Simulation summary

La4SiTe2Se (P2/m) / r2SCAN+rVV10 / intensity reflection coefficient at 450 nm: 28 % / intensity reflection coefficient at 550 nm: 26 % / intensity reflection coefficient at 633 nm: 26 % / intensity reflection coefficient at 650 nm: 26 %
Li4Be3(PO4)3I (P-43n) / r²SCAN / linear pressure coefficient of E_g: 72.3 meV/GPa / calculated volume deformation potential of the band gap a_V: -5.38 eV / calculated direct-gap volume deformation potential a_V: -5.38 eV / B: 74.4 GPa
AgInGa4 (C2/m) / r²SCAN / real permittivity ε′ at 633 nm: -35 / dielectric loss factor ε″ at 633 nm wavelength: 29
Mg2RuIn (Imm2) / r²SCAN / spectral position of the reflectivity minimum: 610 nm / minimum reflectance of the dip: 46 %
RbKOs2O8 (I-4m2) / r²SCAN / cohesive energy E_c including the spin-orbit interaction: 4.68 eV atom⁻¹
Sc7Au3N2 (Cmmm) / r²SCAN / main component V_zz of the EFG tensor at N: -0.80 ×10²¹ V/m² / (V_xx − V_yy)/V_zz at the N site: 0.02 / magnitude of the N quadrupole coupling constant: 0.394 MHz / max. NQR freq. (N): 0.298 MHz
Sr2Zn3InGa4 (P-4m2) / r²SCAN / intensity reflection coefficient at 450 nm: 56 % / intensity reflection coefficient at 550 nm: 57 % / intensity reflection coefficient at 633 nm: 53 % / intensity reflection coefficient at 650 nm: 54 %
Na2UTe3 (C2/m) / r2SCAN+rVV10 / g(E_F): 0.19 per eV per atom
Gd2GeO5 (Pnma) / r²SCAN / average QTAIM atomic volume of Gd: 14.5 Å³ / average QTAIM atomic volume of Ge: 7.4 Å³ / average QTAIM atomic volume of O: 14.5 Å³
Ba2Ag3Al4Ge (P-4m2) / r²SCAN / spectral width of the hyperbolic regime: 0.00 eV / average imaginary part of the interband relative permittivity (800–2500 nm): 39
SrGaSiH (P3m1) / r²SCAN / average Sr Bader charge: 1.42 e / average Ga Bader charge: 0.15 e / average Si Bader charge: -0.96 e / average H Bader charge: -0.61 e
CsSrAcBr6 (P-31c) / r2SCAN+rVV10 / average QTAIM atomic volume of Cs: 40.7 Å³ / average QTAIM atomic volume of Sr: 19.6 Å³ / average QTAIM atomic volume of Ac: 25.8 Å³ / average QTAIM atomic volume of Br: 46.8 Å³
Zr2TiPd3 (Imma) / r²SCAN / average volume per atom: 17.4 A^3/atom
MgNi6Zn5 (Immm) / r²SCAN / intensity reflection coefficient at 450 nm: 44 % / intensity reflection coefficient at 550 nm: 56 % / intensity reflection coefficient at 633 nm: 62 % / intensity reflection coefficient at 650 nm: 63 %
Al4B6O15 (R3) / r²SCAN / linear pressure coefficient of E_g: 49.4 meV/GPa / calculated volume deformation potential of the band gap a_V: -5.08 eV / calculated direct-gap volume deformation potential a_V: -4.92 eV / B: 103 GPa
Mg7Al13 (P-3m1) / r²SCAN / g(E_F): 0.31 per eV per atom